First-principles data

DFT-PBE gives a (010) slab of bismuth selenochloride (BiSeCl) [No. 62] (slab thickness = 8.3 Å) an E_vac − E_CBM of 3.84 eV.
WC predicts that a (101) slab of indium monotelluride (InTe) [No. 140] (slab thickness = 8.1 Å) has an E_vac − E_CBM of 3.99 eV.
DFT-r2SCAN gives the (110) surface of chalcopyrite CuGaSe2 [I-42d] (5.9 Å film) an E_vac − E_CBM of 4.71 eV. As measured, CuGaSe2 (I-42d) has an electron affinity of 4 eV.
DFT-PBEsol predicts that a (110) slab of YAl2N3 (yttrium aluminum nitride) [No. 36] (slab thickness = 10.0 Å) has an E_vac − E_CBM of 1.73 eV.
PBE+D3(BJ) gives a sheet of In4Te2SeS [Pm] (1 layer) (remark: doubtful) an E_vac − E_CBM of 4.17 eV.
DFT-HSE06 gives 2H-zinc sulfide (10-10) (slab thickness = 6.5 Å) an E_vac − E_CBM of 2.86 eV. In experiments on ZnS (zincblende, F-43m), the electron affinity is 3.9 eV.
RPBE+D3 gives the (10-10) surface of wurtzite CdTe [P63mc] (4.0 Å film) an E_vac − E_CBM of 3.36 eV. In the lab, CdTe (zinc blende, F-43m) shows an electron affinity of 4.28 eV (300 K).
DFT-PBE predicts that the (11-20) surface of SnGeSeTe [R3m] (8.4 Å film) has an E_vac − E_CBM of 4.01 eV.